According to r2SCAN, tetragonal Ta₂PtBe₂ [P4/mbm, tetragonal] has an enthalpy of formation of -0.57 eV atom⁻¹.
According to r2SCAN, tetragonal La₃BiO₂ [I4/mmm, tetragonal] has an enthalpy of formation of -2.42 eV atom⁻¹.